DFT results

At the LDA level, GaV₄MgC₂ [P-6m2] shows a calculated band gap of 0.00 eV.

At the vdW-DF-C09 level, SrMg3O4 [Pm-3m] shows a calculated band gap of 2.00 eV.

At the BEEF-vdW level, AgCu [P-6m2] shows a calculated band gap of 0.00 eV.

According to mBJ, Al₂GaYN₄ [Cm] has a calculated band gap of 3.34 eV.

According to sX-LDA, ZnHg₂Be₃S₆ [P3m1] has a calculated band gap of 0.98 eV.

According to PBEsol, Cd₃HgSe₂Te₂ [Amm2] has a calculated band gap of 0.00 eV.

According to GLLB-SC, Y₄SeS₃Te₂ [C2] has a calculated band gap of 3.26 eV.

According to GW (G0W0 from r²SCAN), Zn₃MgS₂Se₂ [R3m] (under uniaxial strain of -1% in the [0001] direction) has a calculated band gap of 2.98 eV.

According to HISS, BiPbCsF₆ [P312] has a calculated band gap of 5.27 eV.

According to HSE06, Mg₂Si₂P₃Sb [C2] (cell parameters taken from Mg₂Si₂P₃As) has a calculated band gap of 1.44 eV.

At the GW (G0W0 from HSE06) level, CuLiF₂ [R-3m] shows a calculated band gap of 4.43 eV.

At the WC level, CuYO2 [C2/m] shows a calculated band gap of 2.63 eV. When CuYO2 (phase not stated) is measured, the optical gap is 3.5 eV.

According to WC, normal spinel zinc orthostannate (cell parameters taken from Zn₂PbO₄) has a calculated band gap of 0.34 eV.

At the PBEsol level, ScTa3Zr2 [P-62m] (on the lattice of ScHf3Zr2) shows a calculated band gap of 0.00 eV.

At the OFR2 level, Al₄Rh₃Cu [Pmmm] shows a calculated band gap of 0.00 eV.

At the HISS level, CuIr₂Ba [R3m] shows a calculated band gap of 0.00 eV.